low-density a-InGaZnO4 model with ρ = 5.24 g·cm⁻³, Zn atom (bonded to 4 O; 2.58 Å from the defect) at interstitial H (charge -1; as a hydroxyl; nearest metals In at 2.4 Å, In at 2.5 Å, Zn at 2.6 Å, Zn at 2.8 Å and Ga at 3.1 Å)
functional: r2SCAN meta-GGA
remark: such values missed their lab check; a learned potential made the glass; metals trap two of the electrons, and in HSE06 such forms are almost never as stable as charge +1; includes a lasting rearrangement of the glass; the sign means little, as η is near 1
QCC C_Q for Zn-67: -27.9 MHz
ηQ: 0.95